BaB2SiS6 [P1]
functional: PET-MAD-S 1.6 (machine-learned potential)
arithmetic mean of the Voigt and Reuss shear moduli: 30.67 GPa
Young's modulus (Voigt–Reuss–Hill average): 76.14 GPa
Poisson's ratio (Hill): 0.241
longitudinal wave speed cL in a polycrystal: 5.253 km s⁻¹
polycrystalline shear wave velocity: 3.068 km s⁻¹
Debye temperature derived from elastic moduli: 377.4 K

Ra3CaO4 [Cmmm]
functional: PET-MAD-S 1.6+D3(BJ) (machine-learned potential)
arithmetic mean of the Voigt and Reuss shear moduli: 27.61 GPa
Young's modulus (Voigt–Reuss–Hill average): 73.59 GPa
Poisson's ratio (Hill): 0.333
longitudinal wave speed cL in a polycrystal: 3.752 km s⁻¹
polycrystalline shear wave velocity: 1.879 km s⁻¹
Debye temperature derived from elastic moduli: 228.3 K

V5W3 [Cmmm]
functional: PET-MAD-S 1.6 (machine-learned potential)
arithmetic mean of the Voigt and Reuss shear moduli: 59.99 GPa
Young's modulus (Voigt–Reuss–Hill average): 162.6 GPa
Poisson's ratio (Hill): 0.355
longitudinal wave speed cL in a polycrystal: 4.793 km s⁻¹
polycrystalline shear wave velocity: 2.272 km s⁻¹
Debye temperature derived from elastic moduli: 312.8 K

CuGa3As2Te2 [P-4m2]
functional: DFT-LDA
arithmetic mean of the Voigt and Reuss shear moduli: 32.55 GPa
Young's modulus (Voigt–Reuss–Hill average): 83.59 GPa
elastic constant C11: 109.5 GPa
elastic constant C12: 34.91 GPa
elastic constant C13: 48.97 GPa
elastic constant C33: 95.82 GPa

HfCuP [P-6m2]
functional: MACE-MPA-0 (machine-learned potential)
arithmetic mean of the Voigt and Reuss shear moduli: 85.55 GPa
Young's modulus (Voigt–Reuss–Hill average): 219.8 GPa
elastic constant C11: 288.1 GPa
elastic constant C12: 141.8 GPa
elastic constant C13: 106.6 GPa
elastic constant C33: 253.6 GPa

Mg3Co2Cu [Cmmm]
functional: PET-OMat-S (machine-learned potential)
arithmetic mean of the Voigt and Reuss shear moduli: 44.02 GPa
Young's modulus (Voigt–Reuss–Hill average): 112.5 GPa
Poisson's ratio (Hill): 0.277
longitudinal wave speed cL in a polycrystal: 5.392 km s⁻¹
polycrystalline shear wave velocity: 2.993 km s⁻¹
Debye temperature derived from elastic moduli: 408.7 K

SnGeSi4 [I-4m2]
functional: GGA-PBEsol
arithmetic mean of the Voigt and Reuss shear moduli: 50.30 GPa
Young's modulus (Voigt–Reuss–Hill average): 124.1 GPa
elastic constant C11: 152.6 GPa
elastic constant C12: 27.72 GPa
elastic constant C13: 52.40 GPa

ordered Sn0.25Ge0.125Si0.625 [P3m1]
functional: HSE
arithmetic mean of the Voigt and Reuss shear moduli: 51.33 GPa
Young's modulus (Voigt–Reuss–Hill average): 125.5 GPa
elastic constant C11: 149.4 GPa
elastic constant C12: 40.96 GPa
elastic constant C13: 29.89 GPa
elastic constant C33: 179.1 GPa

PbSnSSe [R-3m]
functional: GGA-PBEsol
arithmetic mean of the Voigt and Reuss shear moduli: 32.18 GPa
Young's modulus (Voigt–Reuss–Hill average): 81.29 GPa
elastic constant C11: 97.71 GPa
elastic constant C12: 29.21 GPa
elastic constant C13: 44.48 GPa
elastic constant C33: 82.69 GPa

Mo2Si3C5 [R3m]
functional: PET-OMAD-S (machine-learned potential)
arithmetic mean of the Voigt and Reuss shear moduli: 89.43 GPa
Young's modulus (Voigt–Reuss–Hill average): 236.2 GPa
elastic constant C11: 354.3 GPa
elastic constant C12: 133.7 GPa
elastic constant C13: 134.4 GPa
elastic constant C33: 473.1 GPa

ordered Sr1.5Ca0.5HgGe [P-4m2]
functional: GGA-PBEsol
arithmetic mean of the Voigt and Reuss shear moduli: 28.64 GPa
Young's modulus (Voigt–Reuss–Hill average): 69.46 GPa
highest zone-center phonon frequency of the computed cell: 162.9 cm^-1
excess enthalpy over a mechanical mixture of Fm-3m Sr2HgGe and Fm-3m Ca2HgGe: 6.025 meV/atom
Poisson's ratio (Hill): 0.213
longitudinal wave speed cL in a polycrystal: 3.503 km s⁻¹

CaNbSbO6 [Cm]
functional: optPBE-vdW
arithmetic mean of the Voigt and Reuss shear moduli: 46.73 GPa
Young's modulus (Voigt–Reuss–Hill average): 119.8 GPa
excess enthalpy over a mechanical mixture of C2/m CaNb2O6 and C2/m CaSb2O6: 21.18 meV/atom
Poisson's ratio (Hill): 0.282
longitudinal wave speed cL in a polycrystal: 5.819 km s⁻¹
polycrystalline shear wave velocity: 3.208 km s⁻¹

VTiCN [I4_1md]
functional: SevenNet-l3i5 (machine-learned potential)
arithmetic mean of the Voigt and Reuss shear moduli: 123.2 GPa
Young's modulus (Voigt–Reuss–Hill average): 319.1 GPa
elastic constant C11: 524.8 GPa
elastic constant C12: 133.3 GPa
elastic constant C13: 141.9 GPa
elastic constant C33: 457.0 GPa

LuSb2O4Cl [P4/mmm]
functional: PET-OMat-S+D3(BJ) (machine-learned potential)
arithmetic mean of the Voigt and Reuss shear moduli: 48.26 GPa
Young's modulus (Voigt–Reuss–Hill average): 121.5 GPa
elastic constant C11: 197.9 GPa
elastic constant C12: 113.0 GPa
elastic constant C13: 33.91 GPa
elastic constant C33: 92.03 GPa

Li2SiS3 [Cc]
functional: SevenNet-l3i5 (machine-learned potential)
arithmetic mean of the Voigt and Reuss shear moduli: 15.34 GPa
Young's modulus (Voigt–Reuss–Hill average): 39.34 GPa
highest zone-center phonon frequency of the computed cell: 564.7 cm^-1
Poisson's ratio (Hill): 0.282
longitudinal wave speed cL in a polycrystal: 5.136 km s⁻¹
polycrystalline shear wave velocity: 2.828 km s⁻¹

TiTa2Mn [P4/mmm]
functional: SevenNet-l3i5 (machine-learned potential)
arithmetic mean of the Voigt and Reuss shear moduli: 17.61 GPa
Young's modulus (Voigt–Reuss–Hill average): 51.17 GPa
elastic constant C11: 240.7 GPa
elastic constant C12: 165.2 GPa
elastic constant C13: 164.9 GPa
elastic constant C33: 187.1 GPa